Computed values

* LuAgS2 (I41/amd): DFT-r2SCAN electron effective mass for density of states calculations 0.29 m0, CB effective density of states at 300 K 4e+18 cm^-3, E_CB2 − E_CB1 0.34 eV, effective mass of holes 0.56 m0, effective hole mass for density of states calculations 1.7 m0, effective density of states at the valence band edge at 300 K 5.8e+19 cm^-3